PBEsol + SOC predicts that intermetallic PdPt<sub>2</sub>Zn<sub>3</sub> (No. 123) has a temperature coefficient of resistivity at 300 K of 0.35 % per K, a 77 K resistivity of 0.72 uOhm cm, a 300 K resistivity of a 8 nm line along the most conductive of the three axes of 14 uOhm cm, a current-weighted electron mean free path at 300 K of 33 nm, a Drude lifetime τ<sub>D</sub> at T = 300 K of 27 fs and an electronic thermal conductivity κ<sub>e</sub> at 300 K estimated using the Wiedemann-Franz law of 190 W m-1 K-1.
r²SCAN predicts that L12 InMg<sub>3</sub> has a temperature coefficient of resistivity at 300 K of 0.36 % per K, a 77 K resistivity of 1.1 uOhm cm, a 300 K resistivity of a 8 nm line along the most conductive of the three axes of 18 uOhm cm, a current-weighted electron mean free path at 300 K of 16 nm, a Drude lifetime τ<sub>D</sub> at T = 300 K of 13 fs and an electronic thermal conductivity κ<sub>e</sub> at 300 K estimated using the Wiedemann-Franz law of 120 W m-1 K-1.
PBEsol + SOC predicts that V<sub>4</sub>AuGaC<sub>2</sub> (vanadium gold gallium carbide) (No. 187) has a temperature coefficient of resistivity at 300 K of 0.43 % per K, a 77 K resistivity of 1.8 uOhm cm, a 300 K resistivity of a 8 nm line along the most conductive of the three axes of 26 uOhm cm, a current-weighted electron mean free path at 300 K of 8.5 nm, a Drude lifetime τ<sub>D</sub> at T = 300 K of 23 fs and an electronic thermal conductivity κ<sub>e</sub> at 300 K estimated using the Wiedemann-Franz law of 37 W m-1 K-1.
r²SCAN predicts that Zr2NiSi (P21/m) has a temperature coefficient of resistivity at 300 K of 0.37 % per K, a 77 K resistivity of 8.7 uOhm cm, a 300 K resistivity of a 8 nm line along the most conductive of the three axes of 51 uOhm cm, a current-weighted electron mean free path at 300 K of 2.8 nm, a Drude lifetime τ<sub>D</sub> at T = 300 K of 7.6 fs and an electronic thermal conductivity κ<sub>e</sub> at 300 K estimated using the Wiedemann-Franz law of 12 W m-1 K-1.
PBEsol + SOC gives intermetallic TaW (No. 221) a temperature coefficient of resistivity at 300 K of 0.36 % per K, a 77 K resistivity of 0.89 uOhm cm, a 300 K resistivity of a 8 nm line along the most conductive of the three axes of 15 uOhm cm, a current-weighted electron mean free path at 300 K of 12 nm, a Drude lifetime τ<sub>D</sub> at T = 300 K of 13 fs and an electronic thermal conductivity κ<sub>e</sub> at 300 K estimated using the Wiedemann-Franz law of 120 W m-1 K-1.
r²SCAN gives BaAg2Ge2 (I4/mmm) a temperature coefficient of resistivity at 300 K of 0.35 % per K, a 77 K resistivity of 3.3 uOhm cm, a 300 K resistivity of a 8 nm line along the most conductive of the three axes of 23 uOhm cm, a current-weighted electron mean free path at 300 K of 9.3 nm, a Drude lifetime τ<sub>D</sub> at T = 300 K of 11 fs and an electronic thermal conductivity κ<sub>e</sub> at 300 K estimated using the Wiedemann-Franz law of 43 W m-1 K-1.
r²SCAN gives intermetallic Ca<sub>2</sub>YAg<sub>3</sub> (No. 123) a temperature coefficient of resistivity at 300 K of 0.35 % per K, a 77 K resistivity of 3.7 uOhm cm, a 300 K resistivity of a 8 nm line along the most conductive of the three axes of 23 uOhm cm, a current-weighted electron mean free path at 300 K of 7.2 nm, a Drude lifetime τ<sub>D</sub> at T = 300 K of 11 fs and an electronic thermal conductivity κ<sub>e</sub> at 300 K estimated using the Wiedemann-Franz law of 41 W m-1 K-1.
r²SCAN predicts that YPd<sub>5</sub>As (yttrium palladium arsenide) (No. 123) has a temperature coefficient of resistivity at 300 K of 0.35 % per K, a 77 K resistivity of 3.7 uOhm cm, a 300 K resistivity of a 8 nm line along the most conductive of the three axes of 46 uOhm cm, a current-weighted electron mean free path at 300 K of 17 nm, a Drude lifetime τ<sub>D</sub> at T = 300 K of 23 fs and an electronic thermal conductivity κ<sub>e</sub> at 300 K estimated using the Wiedemann-Franz law of 35 W m-1 K-1.
r²SCAN gives TiW3 (Immm) a temperature coefficient of resistivity at 300 K of 0.38 % per K, a 77 K resistivity of 1.4 uOhm cm, a 300 K resistivity of a 8 nm line along the most conductive of the three axes of 20 uOhm cm, a current-weighted electron mean free path at 300 K of 9.3 nm, a Drude lifetime τ<sub>D</sub> at T = 300 K of 13 fs and an electronic thermal conductivity κ<sub>e</sub> at 300 K estimated using the Wiedemann-Franz law of 64 W m-1 K-1.
r²SCAN predicts that intermetallic Ti<sub>6</sub>Ni<sub>7</sub>Ga<sub>16</sub> (No. 225) has a temperature coefficient of resistivity at 300 K of 0.35 % per K, a 77 K resistivity of 16 uOhm cm, a 300 K resistivity of a 8 nm line along the most conductive of the three axes of 140 uOhm cm, a current-weighted electron mean free path at 300 K of 6.6 nm, a Drude lifetime τ<sub>D</sub> at T = 300 K of 15 fs and an electronic thermal conductivity κ<sub>e</sub> at 300 K estimated using the Wiedemann-Franz law of 8.5 W m-1 K-1.
r²SCAN predicts that intermetallic ZrTc<sub>2</sub> (No. 194) has a temperature coefficient of resistivity at 300 K of 0.35 % per K, a 77 K resistivity of 16 uOhm cm, a 300 K resistivity of a 8 nm line along the most conductive of the three axes of 90 uOhm cm, a current-weighted electron mean free path at 300 K of 1.4 nm, a Drude lifetime τ<sub>D</sub> at T = 300 K of 3.5 fs and an electronic thermal conductivity κ<sub>e</sub> at 300 K estimated using the Wiedemann-Franz law of 8.2 W m-1 K-1.
r²SCAN predicts that C<sub>2</sub>NZr<sub>3</sub> (No. 164) has a temperature coefficient of resistivity at 300 K of 0.50 % per K, a 77 K resistivity of 0.70 uOhm cm, a 300 K resistivity of a 8 nm line along the most conductive of the three axes of 28 uOhm cm, a current-weighted electron mean free path at 300 K of 14 nm, a Drude lifetime τ<sub>D</sub> at T = 300 K of 15 fs and an electronic thermal conductivity κ<sub>e</sub> at 300 K estimated using the Wiedemann-Franz law of 60 W m-1 K-1.
r²SCAN gives intermetallic DyMg<sub>3</sub> (No. 225) a temperature coefficient of resistivity at 300 K of 0.36 % per K, a 77 K resistivity of 2.4 uOhm cm, a 300 K resistivity of a 8 nm line along the most conductive of the three axes of 29 uOhm cm, a current-weighted electron mean free path at 300 K of 11 nm, a Drude lifetime τ<sub>D</sub> at T = 300 K of 16 fs and an electronic thermal conductivity κ<sub>e</sub> at 300 K estimated using the Wiedemann-Franz law of 54 W m-1 K-1.
PBEsol + SOC predicts that ordered W<sub>0.75</sub>Mo<sub>0.25</sub> (No. 71) has a temperature coefficient of resistivity at 300 K of 0.37 % per K, a 77 K resistivity of 0.73 uOhm cm, a 300 K resistivity of a 8 nm line along the most conductive of the three axes of 16 uOhm cm, a current-weighted electron mean free path at 300 K of 16 nm, a Drude lifetime τ<sub>D</sub> at T = 300 K of 17 fs and an electronic thermal conductivity κ<sub>e</sub> at 300 K estimated using the Wiedemann-Franz law of 130 W m-1 K-1.
r²SCAN predicts that InTi<sub>4</sub>N<sub>3</sub> (indium titanium nitride) (No. 194) has a temperature coefficient of resistivity at 300 K of 0.45 % per K, a 77 K resistivity of 4.5 uOhm cm, a 300 K resistivity of a 8 nm line along the most conductive of the three axes of 96 uOhm cm, a current-weighted electron mean free path at 300 K of 8.1 nm, a Drude lifetime τ<sub>D</sub> at T = 300 K of 26 fs and an electronic thermal conductivity κ<sub>e</sub> at 300 K estimated using the Wiedemann-Franz law of 11 W m-1 K-1.
PBEsol + SOC predicts that full-Heusler Ni<sub>2</sub>SnZr has a temperature coefficient of resistivity at 300 K of 0.34 % per K, a 77 K resistivity of 12 uOhm cm, a 300 K resistivity of a 8 nm line along the most conductive of the three axes of 71 uOhm cm, a current-weighted electron mean free path at 300 K of 2.7 nm, a Drude lifetime τ<sub>D</sub> at T = 300 K of 5.5 fs and an electronic thermal conductivity κ<sub>e</sub> at 300 K estimated using the Wiedemann-Franz law of 13 W m-1 K-1.
r²SCAN gives ullmannite-type PdSSb a temperature coefficient of resistivity at 300 K of 0.37 % per K, a 77 K resistivity of 6.7 uOhm cm, a 300 K resistivity of a 8 nm line along the most conductive of the three axes of 110 uOhm cm, a current-weighted electron mean free path at 300 K of 12 nm, a Drude lifetime τ<sub>D</sub> at T = 300 K of 18 fs and an electronic thermal conductivity κ<sub>e</sub> at 300 K estimated using the Wiedemann-Franz law of 16 W m-1 K-1.
r²SCAN gives intermetallic Ca<sub>3</sub>Ga<sub>5</sub> (No. 63) a temperature coefficient of resistivity at 300 K of 0.36 % per K, a 77 K resistivity of 5.3 uOhm cm, a 300 K resistivity of a 8 nm line along the most conductive of the three axes of 33 uOhm cm, a current-weighted electron mean free path at 300 K of 10 nm, a Drude lifetime τ<sub>D</sub> at T = 300 K of 17 fs and an electronic thermal conductivity κ<sub>e</sub> at 300 K estimated using the Wiedemann-Franz law of 22 W m-1 K-1.
r²SCAN predicts that La<sub>3</sub>V<sub>2</sub>N<sub>6</sub> (lanthanum vanadium nitride) (No. 139) has a temperature coefficient of resistivity at 300 K of 0.44 % per K, a 77 K resistivity of 6.4 uOhm cm, a 300 K resistivity of a 8 nm line along the most conductive of the three axes of 64 uOhm cm, a current-weighted electron mean free path at 300 K of 4.8 nm, a Drude lifetime τ<sub>D</sub> at T = 300 K of 10 fs and an electronic thermal conductivity κ<sub>e</sub> at 300 K estimated using the Wiedemann-Franz law of 10 W m-1 K-1.
PBEsol + SOC gives Nb<sub>3</sub>Te<sub>2</sub> (niobium telluride) (No. 139) a temperature coefficient of resistivity at 300 K of 0.36 % per K, a 77 K resistivity of 4.7 uOhm cm, a 300 K resistivity of a 8 nm line along the most conductive of the three axes of 31 uOhm cm, a current-weighted electron mean free path at 300 K of 6.2 nm, a Drude lifetime τ<sub>D</sub> at T = 300 K of 9.7 fs and an electronic thermal conductivity κ<sub>e</sub> at 300 K estimated using the Wiedemann-Franz law of 24 W m-1 K-1.
r²SCAN gives La2GaP (Cmcm) a temperature coefficient of resistivity at 300 K of 0.35 % per K, a 77 K resistivity of 16 uOhm cm, a 300 K resistivity of a 8 nm line along the most conductive of the three axes of 73 uOhm cm, a current-weighted electron mean free path at 300 K of 4.4 nm, a Drude lifetime τ<sub>D</sub> at T = 300 K of 11 fs and an electronic thermal conductivity κ<sub>e</sub> at 300 K estimated using the Wiedemann-Franz law of 8.3 W m-1 K-1.
PBEsol + SOC predicts that AuCu3-type LaTl<sub>3</sub> has a temperature coefficient of resistivity at 300 K of 0.34 % per K, a 77 K resistivity of 8.7 uOhm cm, a 300 K resistivity of a 8 nm line along the most conductive of the three axes of 58 uOhm cm, a current-weighted electron mean free path at 300 K of 4.6 nm, a Drude lifetime τ<sub>D</sub> at T = 300 K of 6.0 fs and an electronic thermal conductivity κ<sub>e</sub> at 300 K estimated using the Wiedemann-Franz law of 19 W m-1 K-1.
r²SCAN predicts that InZr3N2 (P63/mmc) has a temperature coefficient of resistivity at 300 K of 0.41 % per K, a 77 K resistivity of 10 uOhm cm, a 300 K resistivity of a 8 nm line along the most conductive of the three axes of 110 uOhm cm, a current-weighted electron mean free path at 300 K of 2.9 nm, a Drude lifetime τ<sub>D</sub> at T = 300 K of 7.6 fs and an electronic thermal conductivity κ<sub>e</sub> at 300 K estimated using the Wiedemann-Franz law of 8.2 W m-1 K-1.
r²SCAN gives Zr<sub>8</sub>N<sub>5</sub> (zirconium nitride) (No. 115) a temperature coefficient of resistivity at 300 K of 0.42 % per K, a 77 K resistivity of 6.0 uOhm cm, a 300 K resistivity of a 8 nm line along the most conductive of the three axes of 51 uOhm cm, a current-weighted electron mean free path at 300 K of 4.4 nm, a Drude lifetime τ<sub>D</sub> at T = 300 K of 8.8 fs and an electronic thermal conductivity κ<sub>e</sub> at 300 K estimated using the Wiedemann-Franz law of 13 W m-1 K-1.
PBEsol + SOC predicts that B11 TiAu (P4/nmm) has a temperature coefficient of resistivity at 300 K of 0.37 % per K, a 77 K resistivity of 2.7 uOhm cm, a 300 K resistivity of a 8 nm line along the most conductive of the three axes of 27 uOhm cm, a current-weighted electron mean free path at 300 K of 8.1 nm, a Drude lifetime τ<sub>D</sub> at T = 300 K of 18 fs and an electronic thermal conductivity κ<sub>e</sub> at 300 K estimated using the Wiedemann-Franz law of 41 W m-1 K-1.
r²SCAN predicts that Ti2Rh6B (Fm-3m) has a temperature coefficient of resistivity at 300 K of 0.37 % per K, a 77 K resistivity of 2.5 uOhm cm, a 300 K resistivity of a 8 nm line along the most conductive of the three axes of 29 uOhm cm, a current-weighted electron mean free path at 300 K of 7.1 nm, a Drude lifetime τ<sub>D</sub> at T = 300 K of 13 fs and an electronic thermal conductivity κ<sub>e</sub> at 300 K estimated using the Wiedemann-Franz law of 42 W m-1 K-1.
r²SCAN predicts that ordered Sc<sub>5</sub>Ge<sub>1.5</sub>Si<sub>1.5</sub> (No. 189) has a temperature coefficient of resistivity at 300 K of 0.38 % per K, a 77 K resistivity of 12 uOhm cm, a 300 K resistivity of a 8 nm line along the most conductive of the three axes of 120 uOhm cm, a current-weighted electron mean free path at 300 K of 4.2 nm, a Drude lifetime τ<sub>D</sub> at T = 300 K of 18 fs and an electronic thermal conductivity κ<sub>e</sub> at 300 K estimated using the Wiedemann-Franz law of 8.0 W m-1 K-1.
r²SCAN gives BaMg2GaSi (I4mm) a temperature coefficient of resistivity at 300 K of 0.37 % per K, a 77 K resistivity of 3.5 uOhm cm, a 300 K resistivity of a 8 nm line along the most conductive of the three axes of 37 uOhm cm, a current-weighted electron mean free path at 300 K of 12 nm, a Drude lifetime τ<sub>D</sub> at T = 300 K of 16 fs and an electronic thermal conductivity κ<sub>e</sub> at 300 K estimated using the Wiedemann-Franz law of 33 W m-1 K-1.
r²SCAN gives AlC<sub>3</sub>V<sub>4</sub> MAX phase a temperature coefficient of resistivity at 300 K of 0.46 % per K, a 77 K resistivity of 2.0 uOhm cm, a 300 K resistivity of a 8 nm line along the most conductive of the three axes of 45 uOhm cm, a current-weighted electron mean free path at 300 K of 6.3 nm, a Drude lifetime τ<sub>D</sub> at T = 300 K of 21 fs and an electronic thermal conductivity κ<sub>e</sub> at 300 K estimated using the Wiedemann-Franz law of 20 W m-1 K-1.
r²SCAN predicts that Mo2Ga2C (P63/mmc) has a temperature coefficient of resistivity at 300 K of 0.41 % per K, a 77 K resistivity of 3.4 uOhm cm, a 300 K resistivity of a 8 nm line along the most conductive of the three axes of 29 uOhm cm, a current-weighted electron mean free path at 300 K of 6.5 nm, a Drude lifetime τ<sub>D</sub> at T = 300 K of 14 fs and an electronic thermal conductivity κ<sub>e</sub> at 300 K estimated using the Wiedemann-Franz law of 27 W m-1 K-1.
r²SCAN predicts that Ti<sub>4</sub>P<sub>3</sub> (titanium phosphide) (No. 220) has a temperature coefficient of resistivity at 300 K of 0.39 % per K, a 77 K resistivity of 7.0 uOhm cm, a 300 K resistivity of a 8 nm line along the most conductive of the three axes of 88 uOhm cm, a current-weighted electron mean free path at 300 K of 2.6 nm, a Drude lifetime τ<sub>D</sub> at T = 300 K of 7.5 fs and an electronic thermal conductivity κ<sub>e</sub> at 300 K estimated using the Wiedemann-Franz law of 11 W m-1 K-1.
r²SCAN gives A15 Mo3Ge (Pm-3n) a temperature coefficient of resistivity at 300 K of 0.38 % per K, a 77 K resistivity of 1.7 uOhm cm, a 300 K resistivity of a 8 nm line along the most conductive of the three axes of 28 uOhm cm, a current-weighted electron mean free path at 300 K of 6.5 nm, a Drude lifetime τ<sub>D</sub> at T = 300 K of 9.6 fs and an electronic thermal conductivity κ<sub>e</sub> at 300 K estimated using the Wiedemann-Franz law of 48 W m-1 K-1.